Simulation summary

Task: estimate the BEEF-vdW result for a Pb-for-Sn substitution (Pb_Sn) in Pd5SnSe (P4/mmm, #123) (1 in 4).
Answer: near-Fermi-level density of states (DOS, window half-width ≈ 0.4 eV) 0.567 states/eV per atom

Task: estimate the r2SCAN result for the (11-20) surface of PbSnTe2 (R-3m) (11.2 Å film).
Answer: conduction band minimum below the vacuum level 4.26 eV

Q: What does r2SCAN+SOC give for P substituting for S in Pd3S (Cmcm) (12.5% P)?
A: The near-Fermi-level density of states (DOS, window half-width ≈ 0.4 eV) is 0.518 states/eV per atom.

Task: estimate the PBEsol result for MgCdSTe (Pmc21).
Answer: volume per atom 28.3 A^3/atom

Task: estimate the optB88-vdW result for the BaZn2AsSb (100) surface (P4/nmm, #129) (4.8 Å film) (remark: doubtful: it includes the strain energy of another functional's geometry).
Answer: surface energy per unit area 0.56 J/m2

Task: estimate the AM05 result for a neutral I vacancy in BaSn2F5I (Pmma) (36-atom cell).
Answer: calculated largest energy gap near the Fermi level 2.445 eV and calculated ε(lowest unoccupied) − ε(highest occupied) 0.000 eV

Task: estimate the HSE06 result for an As-for-Ge substitution (As_Ge) (next to 2 Ge and 2 Si) in SiGe (R3, #146) (1 in 16).
Answer: calculated ε(lowest unoccupied) − ε(highest occupied) 0.000 eV

Q: What does r2SCAN give for a Nb-for-Zr substitution (Nb_Zr) (8-fold site) in Zr5MnSb3 (P6_3/mcm, #193) (1 in 20)?
A: The near-Fermi-level density of states (DOS, window half-width ≈ 0.4 eV) is 0.662 states/eV per atom, the near-EF spin polarization is -9.94 %, the M_tot per cell is 11.65 μ_B and the largest on-site spin moment is 3.587 μ_B.

Task: estimate the r2SCAN+SOC result for a Bi-for-Sn substitution (Bi_Sn) in A15 Ta3Sn (12.5% Bi).
Answer: near-Fermi-level density of states (DOS, window half-width ≈ 0.4 eV) 0.906 states/eV per atom

Q: What does HSE06 give for Hf substituting for Nb in Mg2ScNbO6 (R3) (1 in 4) (remark: doubtful: it includes the strain energy of another functional's geometry)?
A: The ΔE_sub is 1.45 eV.

Task: estimate the OFR2 result for the LaRhAsF (101) surface (P4/nmm, #129) (7.3 Å film).
Answer: conduction band minimum below the vacuum level 2.78 eV

Task: estimate the HSE03 result for LaNb2Al4 (I4/mmm, #139).
Answer: calculated VBM–CBM gap 0.00 eV

Q: What does HSE06 give for S substituting for C in Y2RuAgC (P4/mmm) (1 in 6)?
A: The near-Fermi-level density of states (DOS, window half-width ≈ 0.4 eV) is 0.346 states/eV per atom.

Task: estimate the r2SCAN+SOC result for Ge substituting for Bi in Sr4GaBi (C2/c) (1 in 4) (remark: doubtful: it includes the strain energy of another functional's geometry).
Answer: ΔE_sub 1.02 eV

Q: What does MEAM (force field) give for the (100) surface of Mn2Fe5Co (I4mm) (3.9 Å film)?
A: The surface energy per unit area is 1.98 J/m2.

Q: What does EAM (force field) give for the (10-10) surface of Ti2Cu3Al (P63/mmc) (12.8 Å film)?
A: The surface energy per unit area is 1.55 J/m2.